Calculated properties

With DFT-r2SCAN, we obtain for an In atom (bonded to 5 O; to 4 O without the defect; 3.78 Å from the defect) at interstitial H (charge +1; as a hydroxyl; nearest metals In at 2.5 Å, In at 2.7 Å, In at 2.7 Å, Zn at 2.8 Å and Zn at 2.9 Å) in amorphous InZnO_x (In/Zn = 1/1) (remark: not checked against measurements; a learned potential made the glass; includes a lasting rearrangement of the glass; without the cell's charged background, about 0.2 eV higher per unit of positive charge; with the core hole its sign may differ) an initial-state In 1s binding-energy shift (relative to its element's mean in the defect-free film) of 0.43 eV and an initial-state In 1s binding-energy shift (relative to the same atom without the defect) of 0.10 eV.
With optB88-vdW//rev-vdW-DF2, we obtain for NH2NH* → NHNH* + H* on Mo(111) (remark: not checked against measurements) a reaction energy (each species adsorbed separately) of -0.17 eV.
With CCSD(T)//ωB97X-D3(BJ), we obtain for the gas-phase dissociative electron attachment e⁻ + PhCN → C7H4N (SMILES N#Cc1[c]cccc1) + H⁻ (parent molecule: benzonitrile) (remark: not checked against measurements) a thermochemical threshold energy at 0 K of 4.15 eV.
Calculations on a Cu substitutional on Ti in rutile TiO2 (space group P4_2/mnm) (charge -1, spin 1, about D2h symmetry, nucleus: O with 2 Ti at 1.91 to 1.92 Å and 1 Cu at 1.99 Å, 1.99 Å from the atom with the most spin, mean of 2 alike) with DD-PBE0 on HSE06 geometries yield an isotropic ¹⁷O hyperfine coupling a of -30.7 MHz, an axial ¹⁷O hyperfine coupling b (A∥ = a + 2b) of -9.39 MHz, a quadrupole coupling eQVzz/h of ¹⁷O of -4.04 MHz and a net spin on the atom (in its Voronoi cell) of 0.114 electrons.
With r²SCAN-D4//ωB97X-D3(BJ), we obtain for the electron-induced ion-pair dissociation of gaseous GeCl2(C2H4) into C2H4⁺ and GeCl2⁻ (remark: not checked against measurements) a thermochemical threshold energy at 0 K of 8.94 eV.
With optB86b-vdW, we obtain for a bilayer of WSSe (Se-W-S from the bottom) on MoSSe (Se-Mo-S from the bottom) in AbA BcB stacking (sites lettered from the bottom, anions in capitals, strained to a common lattice) (remark: not checked against measurements) a valence band maximum relative to the vacuum above of -5.935 eV and a conduction band minimum relative to the vacuum above of -5.200 eV.
With PBEsol ΔSCF on r²SCAN geometries, we obtain for a F substitutional on C adjacent to a N substitutional on C in 4H-SiC (space group P6_3mc) (4H polytype, charge 0, on the C site with 4 Si at 1.89 Å and the C site with 4 Si at 1.88 to 1.90 Å, atom: F with 2 Si at 1.64 to 1.98 Å, part of the defect) (remark: such values missed their lab check, which had only other elements) a core-level F 1s binding-energy shift (relative to F on C's site at charge +1) of -1.00 eV.
With DFT-r2SCAN, we obtain for an O vacancy with added 2 H near the interface of orthorhombic Hf0.5Zr0.5O2(100) on amorphous SiO2 (0.7 Å deep in the o-phase Hf0.5Zr0.5O2, relative to interface 1) (remark: one site in one model; the passivant doesn't stay bonded at the defect; its depth differs with its charge; the same calculation in HSE06 missed its lab check) a transition level above valence band of orthorhombic Hf0.5Zr0.5O2 (+4/+2) of 1.85 eV.
With a collision-limit estimate on ωB97M(2)//PBE0-D3(BJ), we obtain for the gas-phase reaction TaO(OEt)3 → TaO(OEt)2 + OEt (remark: not checked against measurements) a log10 of an upper bound on the high-pressure rate constant in s⁻¹ (200 °C) of -32.9, a log10 of an upper bound on the high-pressure rate constant in s⁻¹ (300 °C) of -23.7 and a log10 of an upper bound on the high-pressure rate constant in s⁻¹ (400 °C) of -17.2.
Calculations on an unsupported 8-cation-layer (101) slab cleaved from ferroelectric o-Hf0.5Zr0.5O2 (Pca21) (polar c axis, alternating Hf/Zr planes, 1 × (O → NH) per 37 Å² surface cell on each side) with r²SCAN+rVV10 (remark: not checked against measurements) yield a mean cation Bader charge in cation layer 7 (counted from the polarization's positive face) of 2.63 e and a mean cation Bader charge in cation layer 8 (counted from the polarization's positive face) of 2.56 e.
Calculations on tetragonal (P42/nmc) Hf0.5Zr0.5O2 with Ga on 6.25% of the cation sites and compensating vacancies on 1.56% of the O sites (clamped to the polar phase's (111) plane at -1% biaxial strain, in its own lowest orientation, one quasi-random Hf15Zr15Ga2O63 cell) with HSE06 on r²SCAN+rVV10 geometries (remark: the same calculation in r2SCAN+rVV10 missed its lab check; the tetragonal cell is distorted, and is tetragonal only on average) yield an energy relative to the polar Pca21 film of 3.4 meV per formula unit.
With optB88-vdW//rev-vdW-DF2, we obtain for SiF2N(CH3)2* → N(CH3)2* + SiF2* on Si-terminated CoSi2(111) (remark: the same calculation in rev-vdW-DF2 missed its lab check) an activation barrier from the adsorbed reactant of 0.91 eV.